Computed values

(0001) intermetallic CaYPd4In2 surface (P-6m2), top layer Ca, then Pd / r2SCAN meta-GGA / WF: 2.5 eV
Ba3SnTeS4 (Cmcm), v_Te, growth conditions giving the lowest defect formation energy / r2SCAN+rVV10 with HSE06 band edges (remark: further charges may be stable) / formation energy with the Fermi level at midgap: 0.90 eV
bixbyite In2O3 (Ia-3), interstitial W diffusion, net charge +4 / HSE06 hybrid DFT (remark: In r2SCAN a form with the displaced host atom further from the guest, or the host further rearranged, lies up to 1.2 eV below the lowest compact form; If the spin changes on the way, to 2 unpaired electrons, the barrier in r2SCAN could be as low as 1.58 eV; If the spin changes on the way, to 2 unpaired electrons, the barrier in HSE06 could be as low as 1.50 eV) / barrier to long-range migration in three dimensions: 1.91 eV
rock-salt HfN (Fm-3m), dilute In solute / r2SCAN meta-GGA (remark: it replaces Hf) / heat of solution ΔH_sol at the solubility limit: 3.86 eV / solute misfit volume: 2.6 Å³ per solute atom
BaCo2(AsO4)2 (R-3), neutral Ba vacancy, Ba-rich / r2SCAN+U / defect formation enthalpy ΔH_f: 9.9 eV
Fe5Al2Si (I4/mmm), (101) surface, ending in Al over Fe and Fe and, on the other side, ending in Fe over Si / r2SCAN meta-GGA / averaged surface energy E_surf: 2.17 J m⁻² / half the trace of the mean surface stress tensor (tensile positive): 1.3 N/m
yttrium scandium selenide (YSc3Se6) (P21/m), v_Y / HSE06 hybrid DFT (remark: further charges may be stable) / E(+/-) - E_VBM: 0.06 eV / E_CBM - E(+/-): 1.11 eV / E(-/3-) - E_VBM: 0.50 eV / E_CBM - E(-/3-): 0.67 eV
strontium copper oxide (Sr2Cu3O5) (Cmmm) / r2SCAN meta-GGA / average volume per atom: 13 Å^3/atom
Ba2ZnSb2 (Ibam), interstitial Sb, in the growth that favours it most / r2SCAN+rVV10 with HSE06 band edges / formation energy with the Fermi level at midgap: 1.72 eV
Ba2GaGeN (P21/m), Si_Ga, growth conditions giving the lowest defect formation energy / r2SCAN+rVV10 with HSE06 band edges / formation energy in the +1 charge state with the Fermi level at the valence band maximum: 1.40 eV / formation energy in the 0 charge state with the Fermi level at the valence band maximum: 1.77 eV
Ag2Al2Se3S (C2), (20-1) surface, ending in Se over Al, from the bulk band edges / HSE06 hybrid DFT / electron affinity (EA): 4.1 eV
sodium platinum selenide (Na2PtSe2) (Cmc21), N_Se, at (0, 0.05, 0.26), Wyckoff 4a / r2SCAN with HSE06 band edges / ZPL (h⁺ capture at q = -1): 1.46 eV / reorganization energy for hole capture by the q = -1 defect: 0.37 eV / mean phonon energy ħω for hole capture at q = -1: 26 meV / lower-bound estimate of the Huang–Rhys parameter S for hole trapping in charge state -1: 14.6 / classical hole capture barrier from the configuration coordinate diagram (initial charge -1): 0.78 eV / photoluminescence peak energy for radiative recombination of a valence-band hole with the defect in charge state -1: 1.08 eV
kieserite (MgSO4·H2O), Cu_Mg / r2SCAN with HSE06 band edges / emission FWHM at room temperature for hole capture in charge state -1: 0.81 eV
MgIr2O6 (P42/mnm), (110) surface, ending in 2 O over O / r2SCAN meta-GGA / azimuthally averaged tensile surface stress: 1.1 N/m
molybdite (MoO3), Li_i / DD-RSH-CAM (remark: further charges may be stable) / emission FWHM at room temperature for hole capture in charge state 0: 0.71 eV
cesium sodium cobalt chloride (Cs2NaCoCl6) (Immm), migration of the Cl vacancy, ion charge: -1, path: the easiest that leads in all three directions / r2SCAN+U+rVV10 on a learned potential's paths / 3D migration barrier: 0.77 eV